Within B3LYP-D4/C-PCM, the second transition state in the aqueous cleavage of the Si-O bond of Si(OH)F2-OSiH3 (a cluster model of SiO2) by HF with HCl (3 further explicit waters, etchant at 1 mol/L, its parts already together, associative path; at this point: Si-O breaks and H transfer) is found to have a silicon–oxygen separation along the bond to the leaving group of 2.690 Å and a magnitude of the imaginary vibrational frequency of 64 1/cm.
Within rev-vdW-DF2, Al(CH$_{3}$)$_{2}$Cl adsorbed on the Al/Ir termination of IrAl(110) is found to have a smallest bond length between Al of the adsorbate and Ir of the surface of 2.48 Å, a shortest bond from adsorbate Al to surface Al of 2.86 Å, a smallest bond length between C of the adsorbate and Ir of the surface of 2.22 Å, a smallest bond length between Cl of the adsorbate and Al of the surface of 2.52 Å, a longest aluminum-carbon bond length in the adsorbate of 2.48 Å and a d(Al–Cl) in the adsorbate of 2.28 Å.
the aqueous-phase reaction of H2O with Si(OH)$_{3}$-SiH$_{3}$ (Si cluster model) that breaks the Si-Si bond (associative pathway in pure water, 4 extra explicit H2O) was studied in DLPNO-CCSD(T)/CBS//B3LYP-D4 plus ωB97M-V/SMD solvation (remark: this method missed its lab check), where its Gibbs energy change ΔG for forming the prereaction complex from the separated reactants at 25 °C equals 13.8 kJ/mol, its free energy of the adduct intermediate relative to the isolated reactants at 25 °C equals 58.5 kJ/mol, its ΔG‡ of TS2 for Si–Si scission with 2 H transfers at 25 °C, measured from the separated reactants equals 106.3 kJ/mol and its Gibbs energy ΔG of the post-reactive complex relative to the reactants at infinite separation (25 °C) equals -92.7 kJ/mol.
Within HSE06-D3(BJ)//r2SCAN+rVV10, the reaction N-H* + Ru(acac)3 → N-Ru(acac)2* + Hacac (Ru(acac)3 = tris(acetylacetonato)ruthenium) on AlN(0001), with NH2 on three in four of the top Al atoms and NH3 on the rest (1.00 nm² cell) (remark: not checked against measurements; the polar slab has an unscreened field) is found to have a reaction energy to the adsorbed products, relative to the separated reactants of 0.22 eV, a ΔE$_{r}$ for non-interacting reactants going to non-interacting products of 0.45 eV and a ΔE$_{des}$ (gaseous product) of 0.23 eV.
the second transition state (TS2) in the mechanism by which HCl cleaves the Y–O bond of YF$_{2}$(H$_{2}$O)-OY(OH)$_{2}$(H$_{2}$O) (a cluster representing Y$_{2}$O$_{3}$) in water (3 further explicit waters, etchant at 1 mol/L, its parts already together, a path on which the metal first binds the new group; at this point: Y-O breaks) was studied in ωB97M-V/SMD//B3LYP-D4, where its Y(central)–O(leaving) Wiberg index equals 0.07, its intrinsic atomic orbital (IAO) charge on the Y center equals 1.46 e and its IAO partial charge of the leaving oxygen atom equals -0.85 e.
Within PBEsol + dilute-defect thermodynamics, the V$_{\mathrm{Si}}$ defect in lanthanum disilicide in I4$_{1}$/amd, No. 141 (remark: the same calculation in r2SCAN missed its lab check on diffusion in compounds) is found to have an effective formation energy at 300 °C in the stoichiometric crystal of 1.03 eV, an E$_{f}$^eff (300 °C, 0.2 at.% excess La) of 0.00 eV and an E$_{f}$^eff (300 °C, 0.2 at.% excess Si) of 1.41 eV.
Within r2SCAN+rVV10, one Pb atom on free-standing graphene with a hexavacancy (one ring removed) (as adsorbed) is found to have a net Bader charge of Pb of 0.93 e, a μ_Pb (Hirshfeld) of 0.18 Bohr magnetons, a net spin moment of 4 Bohr magnetons and a d$_{min}$(Pb–C) of 2.34 Å.
the homogeneous gas-phase protolytic reaction between NbI$_{5}$ and N$_{2}$H$_{4}$ producing Nb(NH$_{2}$NH)I$_{4}$ and HI was studied in r2SCAN-D4//ωB97X-D3(BJ) (remark: the same calculation in ωB97M-V missed its lab check on activation energies), where its TS enthalpy at 298 K relative to separated reactants (singlet pathway, step 2 of 2) equals -60.6 kJ/mol.
a bilayer of MoSSe (S-Mo-Se from the bottom) in AbA BcB stacking (sites lettered from the bottom, anions in capitals) was studied in rev-vdW-DF2 (remark: not checked against measurements), where its VBM relative to the vacuum level above equals -4.765 eV and its vacuum-aligned CBM (top-side vacuum reference) equals -3.852 eV.
Within optB88-vdW//rev-vdW-DF2, CCHCHCHCC/Mo(111) (remark: the same calculation in rev-vdW-DF2 missed its lab check) is found to have a formation energy relative to CH$_{4}$(g) and H$_{2}$(g) of 4.89 eV.
Within rev-vdW-DF2, substitutional P at a top-layer Ru site of Al/Ru-terminated RuAl(110) is found to have a height h of P above the top atoms of the bare surface of -0.20 Å, a distance of P from the ideal lattice position of 0.26 Å, a nearest P–Al separation of 2.50 Å, a nearest P–Ru separation of 2.64 Å, a net Bader charge of P of -1.15 e and a Δr$_{max}$ (host atoms) of 0.18 Å.
Within PW6B95-D3(BJ)//ωB97X-D3(BJ), the product complex of the gas-phase ligand exchange BCl3 + AlH(CH3)2 → BHCl2 + Al(CH3)2Cl (singlet) (remark: not checked against measurements) is found to have an enthalpy relative to the separated reactants at 298 K of -150.3 kJ/mol.
Within optB88-vdW//rev-vdW-DF2, CHC(C)C/Ni(111) (remark: the same calculation in rev-vdW-DF2 missed its lab check) is found to have a formation energy relative to CH$_{4}$(g) and H$_{2}$(g) of 6.86 eV.
the reaction Co(acac)* + O* → Co* + CH3C(O)2CHC(CH3)O* on Co(0001) (acac: acetylacetonate) was studied in harmonic transition-state theory on optB88-vdW//rev-vdW-DF2 (remark: the same calculation in rev-vdW-DF2 missed its lab check on barriers; only an estimate, as no saddle converged), where its log10 k$_{fwd}$ (s⁻¹ per site, unit coverages) at 200 °C equals -2.1, its log10 k$_{fwd}$ (s⁻¹ per site, unit coverages) at 300 °C equals 0.4, its log10 k$_{fwd}$ (s⁻¹ per site, unit coverages) at 400 °C equals 2.2 and its log10 of the reverse reaction rate per site in s⁻¹ at unit coverages and 300 °C equals 9.7.
the gas-phase dissociative electron attachment e⁻ + Si(nPr) → Si + nPr⁻ was studied in B2GP-PLYP-D3(BJ)//ωB97X-D3(BJ) (remark: not checked against measurements), where its thermochemical reaction threshold ΔE(0 K) equals 2.91 eV.
A Ga atom (bonded to 4 O; 3.58 Å from the defect) at an O vacancy (charge +2; the missing O was bonded to 2 In and 2 Zn; nearest metals Zn at 2.2 Å, Zn at 2.7 Å, In at 2.9 Å, Ga at 3.1 Å and Ga at 3.1 Å) in amorphous 3:1:1 indium-gallium-zinc oxide was studied in DFT-r2SCAN (remark: such values missed their lab check; a learned potential made the glass), where its quadrupole interaction constant C_Q of the ⁷¹Ga nucleus equals 8.0 MHz and its asymmetry η$_{Q}$ of the quadrupole coupling tensor equals 0.84.
Within PBEsol on r2SCAN geometries, W interstitial migration in Ti$_{2}$CN in I4$_{1}$/amd, No. 141 (ordered alloy) (remark: not checked against measurements) is found to have a diffusion barrier along [100] of 1.25 eV, an E$_{m}$ (3D) of 1.53 eV, a solution energy at the highest saddle point, relative to bulk W of 11.57 eV, a ΔE (true interstitial − most stable form, on a host atom's site) of 0.15 eV and an E$_{m}$ for the direct interstitial mechanism, solute never residing on a host site of 1.38 eV.
Within optB88-vdW//rev-vdW-DF2, the reaction AlCpCl* → Al(Cp)* + Cl* on Al-terminated Al3Ti(110) (remark: this method puts whole depositions too far uphill) is found to have a reaction energy E$_{rxn}$, non-interacting separate adsorbates of 0.29 eV.
Within r2SCAN+rVV10//rev-vdW-DF2, the reaction Ni(Me-amd)2(g) + 3 SiH2I2(g) → NiSi(s) + 2 CH3NC(CH3)NCH2(g) + 2 SiHI3(g) + 3 H2(g) (Me-amd: N,N'-dimethylacetamidinate) (remark: this method missed its lab check, putting depositions too far uphill) is found to have a ZPE-uncorrected reaction energy (electronic energies only) of 1.00 eV, a reaction free energy ΔG(T = 200 °C, p$_{i}$ = 1 bar for each gas) of -1.11 eV, a reaction free energy ΔG(T = 300 °C, p$_{i}$ = 1 bar for each gas) of -1.47 eV and a reaction free energy ΔG(T = 400 °C, p$_{i}$ = 1 bar for each gas) of -1.84 eV.
An ordered monolayer of the thiol C2H6S (R-SH → RS* + ½ H2, R = ethyl) on bare (110)-oriented tantalum surface (grafting density 5.21 molecules/nm², 2 per simulation cell) was studied in optB88-vdW on rev-vdW-DF2 geometries (remark: this kind of calculation missed its lab check; such changes were mostly too negative; noisy by about 0.05 eV), where its Φ$_{coated}$ − Φ$_{uncoated}$ equals -2.44 eV.
Within binary-encounter-Bethe (BEB) theory on Hartree-Fock orbitals with an ωB97M-V threshold, gaseous MoHCl4 (name: tetrachlorohydridomolybdenum) (remark: not checked against measurements; Hartree-Fock's electronic state may differ from DFT's) is found to have a peak electron-impact TICS of 16.1 Å² and an electron energy at the ionization cross section maximum of 74 eV.
A metal with a share of the trapped electrons at an O vacancy (charge 0) in amorphous 1:3:6 indium-gallium-zinc oxide was studied in LAK ΔSCF on r2SCAN geometries (remark: not checked against measurements; a learned potential made the glass; some sites may ionize in a larger cell; some sites include a lasting rearrangement of the glass), where its mean Ga 2p core-level binding-energy shift over 19 Ga sites (relative to the Ga mean in the defect-free film) equals -0.28 eV, its minimum Ga 2p core-level binding-energy shift over 19 Ga sites (relative to the Ga mean in the defect-free film) equals -0.97 eV, its ΔBE(Ga 2p) relative to the Ga mean in the defect-free film (max of 19 Ga sites) equals 0.71 eV and its 1σ of the Ga 2p CLS (N = 19 sites with Ga as that atom) equals 0.36 eV.
Al$_{0.83}$Sc$_{0.17}$N with 16.7% cation-site Lu doping in the layered-hexagonal (h-BN-type) phase, layers held planar (no applied stress, one SQS realization with cell contents Al$_{32}$Sc$_{8}$Lu$_{8}$N$_{48}$) was studied in DFT-r2SCAN (remark: not checked against measurements), where its lattice parameter a equals 3.460 Å and its c-axis length equals 4.378 Å.
Within optB88-vdW//r2SCAN+rVV10, the reaction HfCp2Me2 → Hf(C5H5)Me2* + C5H5* (HfCp2Me2 = bis(cyclopentadienyl)dimethylhafnium) on pristine C54-TiSi$_{2}$(001) (slab cell with a surface area of 1.57 nm²) (remark: not checked against measurements; other bonds change too; the slab has a lower form) is found to have a reaction energy to the adsorbed products, relative to the separated reactants of -2.42 eV.